Computed values

At the DFT-PBEsol level, Cd₃Ga₂O₆ [R3m, rhombohedral] (under uniaxial strain of -3% in the [11-20] direction) shows an energy relative to the unstrained cell of 1.496 meV/atom and a uniaxial stress, positive in tension of -1.287 GPa.
According to SevenNet-l3i5 (machine-learned potential), Mg2SSe [P-4m2] (+0.8% uniaxial strain along [001]) has an energy relative to the unstrained cell of 0.144 meV/atom and a uniaxial stress, positive in tension of 0.234 GPa.
According to PET-MAD-S 1.6 (machine-learned potential), Ag₂TaNbO₆ [R3, rhombohedral] ((0001)-plane biaxial strain: +2.4%) has an energy relative to the unstrained cell of 10.22 meV/atom and a mean in-plane stress, positive in tension of 5.399 GPa.
According to Vashishta (force field), coesite (silicon(IV) oxide) ((001)-plane biaxial strain: -1.5%) has an energy relative to the unstrained cell of 1.594 meV/atom and a mean in-plane stress, positive in tension of -1.468 GPa.
According to PET-OMAD-S (machine-learned potential), zinc-blende beryllium monosulfide ([001] axis strained by -3%, remaining dimensions unchanged) has an energy relative to the unstrained cell of 6.165 meV/atom and a uniaxial stress, positive in tension of -4.691 GPa.
According to PET-OMat-S (machine-learned potential), YbC6 [P63/mmc] (-2.25% biaxial strain in the (0001) plane, other dimensions held) has an energy relative to the unstrained cell of 28.41 meV/atom and a mean in-plane stress, positive in tension of -21.66 GPa.
According to DFT-PBEsol, Zn2SSe [R3m] (+2.4% uniaxial strain along [0001], other dimensions held) has an energy relative to the unstrained cell of 4.376 meV/atom and a uniaxial stress, positive in tension of 2.999 GPa.
According to DFT-PBEsol, Sr₂ZrTiO₆ [I4/m, tetragonal] ((110)-plane biaxial strain: -1.5%) has an energy relative to the unstrained cell of 7.427 meV/atom and a mean in-plane stress, positive in tension of -6.082 GPa.